First-principles data

r2SCAN+U predicts that Mg2VWO6 (magnesium vanadium tungsten oxide) (space group P2_1/c, No. 14) has a B/G ratio of 1.99, a speed of longitudinal sound waves of 7.14 km/s, a transverse speed of sound of 3.92 km/s, a Debye-averaged speed of sound of 4.37 km/s, a Debye temp. of 599 K and a κ_min of 1.8 W/(m K).

r2SCAN meta-GGA gives Sr4AgZn3 (space group Pmm2) (remark: metallic, and in good metals electrons carry most of the heat) a B/G ratio of 2.70, a speed of longitudinal sound waves of 3.06 km/s, a transverse speed of sound of 1.52 km/s, a Debye-averaged speed of sound of 1.71 km/s, a Debye temp. of 161 K and a κ_min of 0.34 W/(m K).

r2SCAN meta-GGA predicts that Sc2CrHfS6 (scandium chromium hafnium sulfide) (space group R3, No. 146) has a B/G ratio of 2.27, a speed of longitudinal sound waves of 5.62 km/s, a transverse speed of sound of 2.96 km/s, a Debye-averaged speed of sound of 3.31 km/s, a Debye temp. of 359 K and a κ_min of 0.86 W/(m K).

r2SCAN meta-GGA predicts that MnAu4Al (space group C2/m) (remark: metallic, and in good metals electrons carry most of the heat) has a B/G ratio of 4.45, a speed of longitudinal sound waves of 3.52 km/s, a transverse speed of sound of 1.46 km/s, a Debye-averaged speed of sound of 1.65 km/s, a Debye temp. of 193 K and a κ_min of 0.55 W/(m K).

r2SCAN meta-GGA predicts that intermetallic La2IrAl3 (space group R-3m, No. 166) (remark: metallic, and in good metals electrons carry most of the heat) has a B/G ratio of 1.86, a speed of longitudinal sound waves of 4.69 km/s, a transverse speed of sound of 2.62 km/s, a Debye-averaged speed of sound of 2.92 km/s, a Debye temp. of 317 K and a κ_min of 0.73 W/(m K).

r2SCAN+rVV10 predicts that La4As3P (space group Cmmm, No. 65) has a B/G ratio of 1.61, a speed of longitudinal sound waves of 4.81 km/s, a transverse speed of sound of 2.81 km/s, a Debye-averaged speed of sound of 3.11 km/s, a Debye temp. of 302 K and a κ_min of 0.61 W/(m K).

r2SCAN meta-GGA gives Pb2MgReO6 (lead magnesium rhenium oxide) (space group Fm-3m, No. 225) (remark: metallic, and in good metals electrons carry most of the heat) a B/G ratio of 2.22, a speed of longitudinal sound waves of 4.94 km/s, a transverse speed of sound of 2.62 km/s, a Debye-averaged speed of sound of 2.93 km/s, a Debye temp. of 375 K and a κ_min of 1.0 W/(m K).

r2SCAN meta-GGA gives MgIrGe2 (space group Cmcm) (remark: metallic, and in good metals electrons carry most of the heat) a B/G ratio of 2.07, a speed of longitudinal sound waves of 4.78 km/s, a transverse speed of sound of 2.59 km/s, a Debye-averaged speed of sound of 2.89 km/s, a Debye temp. of 337 K and a κ_min of 0.85 W/(m K).

r2SCAN+rVV10 predicts that C13H19NO3 (space group P2_1, No. 4) has a B/G ratio of 1.88, a speed of longitudinal sound waves of 4.24 km/s, a transverse speed of sound of 2.36 km/s, a Debye-averaged speed of sound of 2.63 km/s, a Debye temp. of 393 K and a κ_min of 1.3 W/(m K).

r2SCAN meta-GGA predicts that TmAgSi (space group P-62m) (remark: metallic, and in good metals electrons carry most of the heat) has a B/G ratio of 1.58, a speed of longitudinal sound waves of 4.60 km/s, a transverse speed of sound of 2.69 km/s, a Debye-averaged speed of sound of 2.99 km/s, a Debye temp. of 332 K and a κ_min of 0.77 W/(m K).

r2SCAN meta-GGA predicts that MgSO3 (space group R-3, No. 148) has a B/G ratio of 1.98, a speed of longitudinal sound waves of 6.70 km/s, a transverse speed of sound of 3.68 km/s, a Debye-averaged speed of sound of 4.10 km/s, a Debye temp. of 537 K and a κ_min of 1.5 W/(m K).

r2SCAN+rVV10 gives C18H13Br (space group P-1, No. 2) a B/G ratio of 2.63, a speed of longitudinal sound waves of 3.23 km/s, a transverse speed of sound of 1.62 km/s, a Debye-averaged speed of sound of 1.82 km/s, a Debye temp. of 250 K and a κ_min of 0.76 W/(m K).